{"compound": "Mn2ZrTiO6", "space_group": "R3", "system": "-0.75% biaxial strain in the (0001) plane", "method": "PBE", "largest spin moment on one atom [μB]": 4.667}
{"compound": "Au3Cu", "space_group": "Pm-3m", "system": "+0.5% biaxial strain in the (001) plane", "method": "EAM (force field)", "lowest optical phonon at the zone centre (negative if imaginary) [cm⁻¹]": 81.87}
{"compound": "Zr3GeO8", "space_group": "Pmmm", "system": "uniaxial [010] strain of +1%", "method": "r²SCAN", "lattice constant a [Å]": 3.161, "lattice constant b [Å]": 6.781, "lattice constant c [Å]": 6.812, "density [g/cm³]": 5.393, "mean distance to the nearest neighbour [Å]": 2.031, "shortest distance from Zr to its first shell of neighbours [Å]": 2.060}
{"compound": "ZrNbN2", "space_group": "P4/mmm", "system": "(110) plane strained biaxially by -1.2%", "method": "SevenNet-l3i5 (machine-learned potential)", "lowest optical phonon at the zone centre (negative if imaginary) [cm⁻¹]": 113.5}
{"compound": "anti-CdCl2-type cesium oxide", "space_group": "R-3m", "system": "-2.25% (0001) biaxial strain, out-of-plane dimension fixed", "method": "revPBE+D3(BJ)", "mean electron mass [electron masses]": 0.36}
{"compound": "GaAlN2", "space_group": "P3m1", "system": "+0.5% biaxial strain in the (0001) plane", "method": "PBEsol", "static permittivity": 10}
{"compound": "Cs2IrCl6", "space_group": "Fm-3m", "method": "HSE06", "computed band gap [eV]": 0.0}
{"compound": "ordered Cd0.5Zn0.5O", "space_group": "P3m1", "system": "(0001) plane strained biaxially by -2.25%", "method": "PBEsol", "strain normal to the (0001) plane [%]": 2.120}
{"compound": "GaB2N2Sb", "space_group": "Cm", "system": "at 2 GPa", "method": "LDA+SOC", "density of states within about 0.2 eV of the Fermi level [states/eV per atom]": 0.304}
{"compound": "ordered Sn0.5Ge0.5O", "space_group": "Imma", "method": "rev-vdW-DF2", "volume [Å³ per atom]": 16}
{"compound": "Tl3SbCl6", "space_group": "Fm-3m", "method": "HSE06@PBE", "computed band gap [eV]": 2.0}
{"compound": "Ge15Si", "space_group": "Pm", "system": "at 2 GPa", "method": "PBEsol", "lattice constant a [Å]": 6.857, "lattice constant b [Å]": 3.971, "lattice constant c [Å]": 13.01, "density [g/cm³]": 5.240, "mean distance to the nearest neighbour [Å]": 2.424, "shortest distance from Si to its first shell of neighbours [Å]": 2.395}
{"compound": "AgGaSeTe", "space_group": "P4/mmm", "method": "PET-OMAD-S (machine-learned potential)", "bulk modulus [GPa]": 71}
{"compound": "ordered Mg0.2Cd0.8O", "space_group": "Cm", "system": "under an applied pressure of 2.5 GPa", "method": "AM05", "volume [Å³ per atom]": 15}
{"compound": "NbWS4", "system": "sheet", "method": "r²SCAN", "density of states within about 0.2 eV of the Fermi level [states/eV per atom]": 0.408}
{"compound": "InBSb2", "space_group": "R3m", "method": "optB88-vdW", "energy of formation [eV per atom]": 0.4}